First-principles data

Q: What does HSE06 on r²SCAN geometries give for an O atom (bonded to 4 In; 2.53 Å from the defect) at interstitial H (charge -1; as H on metal; nearest metals In at 1.9 Å, In at 2.0 Å, In at 3.2 Å, In at 3.4 Å and In at 3.5 Å) in indium gallium oxide (amorphous, 3 In per 1 Ga) (remark: such values missed their lab check; a learned potential made the glass; usually not the lowest form at this charge)?
A: The ¹⁷O NMR quadrupolar coupling parameter C_Q is -2.94 MHz.

Q: What does LAK on r²SCAN geometries give for an O atom (bonded to 2 Ga and 1 Zn; 2.71 Å from the defect) at an O vacancy holding one H (charge -1; as H on metal; the missing O was bonded to 1 In, 1 Ga and 1 Zn; nearest metals Zn at 1.6 Å, Ga at 2.0 Å, In at 2.5 Å, Ga at 3.2 Å and Zn at 3.7 Å) in low-density non-crystalline InGaZnO4 (mass density 4.75 g/cm³) (remark: such values missed their lab check; a learned potential made the glass; metals trap two of the electrons, and in HSE06 such forms are almost never as stable as charge +1)?
A: The ¹⁷O NMR quadrupolar coupling parameter C_Q is 5.13 MHz.

Q: What does r2SCAN meta-GGA give for an O atom (bonded to 1 In and 3 Zn; 3.24 Å from the defect) at interstitial H (charge -1; as H on metal; nearest metals In at 1.8 Å, In at 2.5 Å, In at 2.9 Å, In at 3.2 Å and Zn at 3.3 Å) in a-In–Ga–Zn–O with cation ratio In:Ga:Zn = 2:1:3 (remark: such values missed their lab check; a learned potential made the glass; usually not the lowest form at this charge)?
A: The ¹⁷O NMR quadrupolar coupling parameter C_Q is -2.15 MHz and the quadrupolar asymmetry parameter ηQ is 0.41.

Task: estimate the r²SCAN with semicore states result for an O atom (bonded to 3 In and 1 Ga at 2.04 to 2.22 Å) in a-In–Ga–Zn–O with cation ratio In:Ga:Zn = 3:1:2 (pristine structure from quench run 3) (remark: such values missed their lab check; a learned potential made the glass).
Answer: ¹⁷O NMR quadrupolar coupling parameter C_Q -2.27 MHz

Q: What does r2SCAN meta-GGA give for an O atom (bonded to 1 In and 2 Ga; to 2 In and 2 Ga without the defect; 3.33 Å from the defect) at interstitial H (charge -1; as a hydroxyl; nearest metals In at 2.6 Å, In at 2.8 Å, Ga at 2.9 Å, Ga at 3.0 Å and Ga at 3.4 Å) in amorphous In-Ga oxide (In:Ga = 1:2) (remark: such values missed their lab check; a learned potential made the glass; metals trap two of the electrons, and in HSE06 such forms are almost never as stable as charge +1; the sign means little, as η is near 1)?
A: The ¹⁷O NMR quadrupolar coupling parameter C_Q is -3.84 MHz and the quadrupolar asymmetry parameter ηQ is 0.96.

Q: What does LAK on r²SCAN geometries give for an O atom (bonded to 3 Ga at 1.84 to 1.96 Å) in a-In–Ga–Zn–O with cation ratio In:Ga:Zn = 2:2:1 (pristine structure from quench run 1) (remark: such values missed their lab check; a learned potential made the glass)?
A: The ¹⁷O NMR quadrupolar coupling parameter C_Q is 4.75 MHz.

Task: estimate the HSE06 on r²SCAN geometries result for an O atom (bonded to 1 Ga and 3 Zn; 3.27 Å from the defect) at an O vacancy (charge 0; the missing O was bonded to 4 Zn; nearest metals Zn at 1.7 Å, Zn at 1.8 Å, Zn at 2.0 Å, Zn at 2.1 Å and Zn at 2.8 Å) in a-In–Ga–Zn–O with cation ratio In:Ga:Zn = 1:1:4 (remark: such values missed their lab check; a learned potential made the glass).
Answer: ¹⁷O NMR quadrupolar coupling parameter C_Q 2.64 MHz

Task: estimate the HSE06 on r²SCAN geometries result for an O atom (bonded to 2 In and 2 Zn; 3.10 Å from the defect) at interstitial H (charge -1; as a hydroxyl; nearest metals Zn at 2.1 Å, In at 2.5 Å, In at 2.5 Å, In at 2.6 Å and In at 3.2 Å) in amorphous In-Zn oxide (In:Zn = 5:1) (remark: such values missed their lab check; a learned potential made the glass; it may ionize in a larger cell; metals trap two of the electrons, and in HSE06 such forms are almost never as stable as charge +1).
Answer: ¹⁷O NMR quadrupolar coupling parameter C_Q -2.59 MHz

Task: estimate the LAK on r²SCAN geometries result for an O atom (bonded to 3 In and 1 Zn; 2.95 Å from the defect) at interstitial H (charge -1; as H on metal; nearest metals In at 1.8 Å, Zn at 2.3 Å, In at 2.8 Å, Zn at 3.0 Å and Zn at 3.1 Å) in a-In–Ga–Zn–O with cation ratio In:Ga:Zn = 4:2:3 (remark: such values missed their lab check; a learned potential made the glass; usually not the lowest form at this charge).
Answer: ¹⁷O NMR quadrupolar coupling parameter C_Q -2.25 MHz

Task: estimate the r2SCAN meta-GGA result for an O atom (bonded to 2 In and 2 Ga; 2.90 Å from the defect) at an O vacancy holding one H (charge -1; as H on metal; the missing O was bonded to 2 In and 2 Ga; nearest metals Ga at 1.8 Å, Ga at 2.2 Å, In at 2.3 Å, In at 2.3 Å and Ga at 3.4 Å) in amorphous In-Ga-Zn oxide (In:Ga:Zn = 4:1:1) (remark: such values missed their lab check; a learned potential made the glass; the structure isn't a minimum in HSE06; it may ionize in a larger cell; metals trap two of the electrons, and in HSE06 such forms are almost never as stable as charge +1).
Answer: ¹⁷O NMR quadrupolar coupling parameter C_Q -2.37 MHz and quadrupolar asymmetry parameter ηQ 0.47

Q: What does r2SCAN meta-GGA give for an O atom (bonded to 1 In and 2 Ga; 2.74 Å from the defect) at an O vacancy holding one H (charge -1; as H on metal; the missing O was bonded to 3 Ga; nearest metals In at 1.6 Å, Zn at 1.7 Å, In at 2.6 Å, Ga at 2.7 Å and Zn at 3.9 Å) in a-In–Ga–Zn–O with cation ratio In:Ga:Zn = 1:2:1 (remark: such values missed their lab check; a learned potential made the glass; metals trap two of the electrons, and in HSE06 such forms are almost never as stable as charge +1)?
A: The ¹⁷O NMR quadrupolar coupling parameter C_Q is 5.24 MHz and the quadrupolar asymmetry parameter ηQ is 0.11.

Q: What does HSE06 on r²SCAN geometries give for an O atom (bonded to 2 In and 1 Ga; 3.24 Å from the defect) at an O vacancy (charge 0; the missing O was bonded to 1 In, 1 Ga and 1 Zn; nearest metals Ga at 1.4 Å, In at 1.8 Å, Zn at 2.0 Å, In at 3.6 Å and In at 3.8 Å) in a-In–Ga–Zn–O with cation ratio In:Ga:Zn = 2:1:1 (remark: such values missed their lab check; a learned potential made the glass)?
A: The ¹⁷O NMR quadrupolar coupling parameter C_Q is 5.07 MHz.